| Formula | Symmetry | Case | Functional | Remark | Result |
|---|---|---|---|---|---|
| diamond cubic Si | Fd-3m | Bi on Si's site next to interstitial C, net spin 1 μB at charge 0 and 0 μB at charge -1 | HISS | such values missed their lab check | photon energy of vertical emission on electron capture at charge 0, if radiative 0.23 eV; vertical optical transition energy for electron ionization at q = -1 0.48 eV; vertical photoluminescence energy for hole capture at charge -1 0.95 eV; optical ionization energy (vertical) for hole detrapping from charge 0 1.19 eV |
| amorphous In-Ga-Zn oxide (In:Ga:Zn = 1:3:6) | - | Zn atom (bonded to 4 O; 3.88 Å from the defect) at an O vacancy holding one H (charge +1; as H on metal; the missing O was bonded to 4 Zn; nearest metals Zn at 1.8 Å, Zn at 2.1 Å, Zn at 2.7 Å, Zn at 2.8 Å and Ga at 3.5 Å) | LAK on r²SCAN geometries | such values missed their lab check; a learned potential made the glass | C_Q (e²qQ/h) of ⁶⁷Zn 17.3 MHz |
| a free-standing (011) film of 8 cation layers cut from non-polar orthorhombic (Pbcn) HfO2 | - | indexed on a 4.9 × 5.7 × 5.2 Å cell, with 2 H2O taken up on each face per 38 Å² cell | PBEsol on r²SCAN+rVV10 geometries | not checked against measurements; sensitive to the arrangement of H | absolute vacuum-level difference between the two surfaces 0.04 eV |
| wurtzite ZnO | P63mc | Ir on Zn's site, charge +2, spin 1/2, about Cs symmetry, nucleus: O with 1 Ir at 1.92 Å and 3 Zn at 2.03 to 2.11 Å, 1.92 Å from the atom with the most spin | r²SCAN on HSE06 geometries | sensitive to the k-mesh; in a test radical the isotropic part was over 25% off the all-electron value | ¹⁷O A_iso -25.2 MHz; ¹⁷O anisotropic hfi parameter (A∥ − a)/2 -16.0 MHz |
| moly disulfide | #194 | 2H polytype, in shear on (10-10) along [-12-10], other stresses relaxed | r²SCAN+rVV10 | this method missed its lab check; in r2SCAN+rVV10 an instability sets in before the peak | theoretical shear strength at the first true-stress peak 11.3 GPa; theoretical shear strength normalised by the shear modulus 0.132 |
| gaseous AlEt3 | - | name: triethylaluminium | G0W0@ωB97X-D3(BJ)//ωB97X-D3(BJ) | not checked against measurements | binding energy of the occupied level numbered 8 from the HOMO, degenerate sets counted once 19.9 eV; binding energy of the occupied level numbered 9 from the HOMO, degenerate sets counted once 23.7 eV |
| zinc substituting for aluminum near the interface of amorphous Al2O3 on amorphous In3GaZn2O8 | - | 1.3 Å into the amorphous Al2O3 from interface 1, at a site bonded to 4 O | HSE06 | one site in one model; shallow levels aren't counted; includes a wider rearrangement of the stack | stable charge state at the VBM of amorphous In3GaZn2O8 1 e; thermodynamically stable charge state for E_F at the a-In3GaZn2O8 CBM -1 e |
| diffusion of the pair of substitutional Cl and a vacancy on Si sites along the (112)[1-10] symmetric tilt grain boundary in C11b WSi2 | - | - | PBEsol | not checked against measurements | ΔE_m ([1-10]) 1.90 eV; ΔE_m ([11-1]) 2.64 eV; lowest-direction migration energy relative to bulk 0.54 eV; migration barrier in the easiest direction minus the bulk's, plus the segregation energy -1.81 eV |